Simulation summary

Within r2SCAN+rVV10, the reaction Mo(CO)6 → Mo(CO)5* + CO on amorphous SiO2 with 4.1 Si-CH3 groups/nm² (1.45 nm² cell) (remark: one patch of a glass that a learned potential made; the slab may have a lower form) is found to have a Bader charge of the reacting O atom at the transition state of -1.68 e, a Bader charge of the reacting Mo atom at the transition state of 1.43 e and a Bader charge of the reacting C atom at the transition state of 1.17 e.

Within r2SCAN+rVV10, the reaction O-[C3H7Cl2Si]* + MoCl5 → O-MoCl4* + [C3H7Cl2Si]Cl at a full inhibitor layer of trichloro(propyl)silane (bound by Si(nPr)Cl3 + H* → SiC3H7Cl2* + HCl; 2.7 per nm²) on a-Al2O3 (7.2 OH/nm²) (1.11 nm² cell) (remark: one patch of a glass that a learned potential made; the slab has a lower form) is found to have a Bader charge of the reacting O atom at the transition state of -1.26 e, a Bader charge of the reacting Si atom at the transition state of 2.91 e, a Bader charge of the reacting Mo atom at the transition state of 2.19 e and a Bader charge of the reacting Cl atom at the transition state of -0.67 e.

Within r2SCAN+rVV10, the reaction O-H* + Ru(tmm)(CO)3 → O-Ru(CO)3(tmm·H)* (Ru(tmm)(CO)3 = tricarbonyl(trimethylenemethane)ruthenium) at a full inhibitor layer of bis(dimethylamino)dimethylsilane (bound by SiMe2(NMe2)2 + H* → SiC4H12N* + C2H7N; 1.7 per nm²) on a-HfO2 (6.7 OH/nm²) (1.19 nm² cell) (remark: one patch of a glass that a learned potential made) is found to have a Bader charge of the reacting O atom at the transition state of -1.18 e, a Bader charge of the reacting H atom at the transition state of 0.38 e, a Bader charge of the reacting Ru atom at the transition state of 1.08 e and a Bader charge of the reacting C atom at the transition state of -0.21 e.